DFT results

crystal & case & functional & remark & stable charge state q for E$_F$ anywhere in the In$_{0.5}$Ga$_{0.5}$As band gap [e] \\
\hline
V_O+H near the interface of Al$_2$O$_3$ and As-terminated In$_{0.5}$Ga$_{0.5}$As(001) & 1.8 Å from the upper As-terminated (001) face of In$_{0.5}$Ga$_{0.5}$As, interface 1, into amorphous Al$_2$O$_3$ & HSE06 & one site in one model; shallow levels aren't counted & 1 \\